Calculated properties

HSE06 hybrid DFT gives Ag2Ta2Se5S [Cm, no. 8] (+2% strain applied along the [010] axis) (remark: doubtful) a calculated direct band gap of 0.692 eV.

DFT-LDA predicts that VZrCN [P4mm] has an electronic DOS in a window of about ±0.2 eV centered on the Fermi energy of 0.531 states/eV per atom.

HSE06 hybrid DFT gives Ba2CaO3 [P-3m1] a heat of formation of -2.7 eV per atom.

MACE-MPA-0 (machine-learned potential) predicts that Hf2Ti2Si3 [C2/m, no. 12] has a VRH shear modulus G of 67.52 GPa, an isotropic Young's modulus in the Voigt–Reuss–Hill (VRH) scheme of 174.8 GPa, a νH of 0.294, an isotropic aggregate VP of 5.479 km s⁻¹, a polycrystalline transverse sound velocity of 2.959 km s⁻¹ and a Debye temperature from elastic constants of 386.1 K.

r2SCAN meta-GGA gives Y3PdNiCuGa3 [P-6, no. 174] (in the unit cell of Y3PdNiCuAl3) an electronic DOS in a window of about ±0.2 eV centered on the Fermi energy of 0.663 states/eV per atom.

DFT-LDA gives Sr2Pt4Si3 [I-4m2, no. 119] a V/N of 19 Å³/atom.

WC predicts that Y3AlN [Pm-3m, no. 221] has an electronic DOS in a window of about ±0.2 eV centered on the Fermi energy of 0.381 states/eV per atom.

r2SCAN meta-GGA predicts that TaAl2 [P6422, no. 181] has a calculated bandgap of 0.0 eV.

GFN1-xTB (tight binding) gives AlB4P3As2 [R3m, no. 160] a compression modulus of 127 GPa.

DFT (PBEsol) predicts that BaRu2Ga5 [Immm] has a V/N of 19 Å³/atom.

HSE06 hybrid DFT predicts that C4H12I4N2 [P-1, no. 2] (under 8 GPa pressure) (remark: doubtful: the cell isn't fully relaxed) has a calculated bandgap of 2.3 eV.

MACE-MPA-0 (machine-learned potential) gives Sn2Si4C3Ge3 [Pmm2, no. 25] (remark: without LO-TO splitting) a highest Γ-point phonon frequency of 640 cm⁻¹.

r2SCAN meta-GGA gives In7GaP5Sb3 [R3m, no. 160] a V/N of 28 Å³/atom.

DFT (PBEsol) gives NaAgTa2N4 [P1, no. 1] (under 8 GPa pressure) a direction-averaged hole mass mh (harmonic mean) of 1.213 mₑ.

TASK gives SnMoSe4 [C2/m, no. 12] an electronic DOS in a window of about ±0.2 eV centered on the Fermi energy of 0.441 states/eV per atom.

TM gives Sn3Si5C6Ge2 [P3m1, no. 156] (under biaxial strain of +0.8% in the (0001) plane) a calculated bandgap of 0.0 eV.